MgIn2Se2Te2 [C2] / r2SCAN meta-GGA / conduction-band effective mass 0.19 mₑ
AsSeCl [P3m1] / r2SCAN+D3(BJ) / conduction-band effective mass 0.30 mₑ